An O atom (neighbours Zn at 1.94 Å (which has 4 O), In at 2.07 Å (6 O), In at 2.18 Å (6 O), In at 2.34 Å (6 O); 3.59 Å from the defect) at an O vacancy (charge +2; the missing O was bonded to 2 Ga and 1 Zn; nearest metals Zn at 1.9 Å, Ga at 2.1 Å, Ga at 2.7 Å, In at 3.6 Å and Ga at 3.8 Å) in am-InGaZnO$_4$ (convolved with a 1 eV broadening function, energies calibrated on the observed peak of ZnO) was studied in r2SCAN with a full core hole (remark: such values missed their lab check; a learned potential made the glass; includes a lasting rearrangement of the glass), where its onset energy of the oxygen K-edge NEXAFS spectrum at the 0.25 Mb level equals 531.67 eV, its spectral centroid E$_c$ of the oxygen K-edge absorption in the range 528 to 548 eV equals 538.60 eV, its energy position of peak 1 of 4 in the O K-edge X-ray absorption near-edge structure equals 533.5 eV, its E$_{peak}$ (O K-edge XAS, 2nd of 4 peaks) equals 537.5 eV, its O K-edge absorption peak energy (3rd of 4 peaks) equals 540.3 eV and its E$_{peak}$ (O K-edge XAS, peak 4 of 4) equals 546.6 eV.